Calculated properties

Q: What does PBEsol ΔSCF on HSE06 geometries give for a Si atom (bonded to 3 O at 1.63 to 1.64 Å and 1 Si at 2.38 Å; 1.4 Å from the defect's centre; 5.4 Å into the amorphous SiO2 from the interface) at an O vacancy (charge 0; 4.7 Å into the amorphous SiO2 from the interface) in a stack of SiO2 on Si(110) (remark: atoms' shifts narrowly missed their lab check; one small model of the interface; the frozen core made Si's shifts 12% too large in test molecules)?
A: The core-level Si 2p binding-energy shift (relative to the same atom without the defect) is -0.67 eV, the initial-state part of the Si 2p shift (relative to the same atom without the defect) is -0.24 eV and the final-state (screening) part of the Si 2p shift (relative to the same atom without the defect) is -0.43 eV.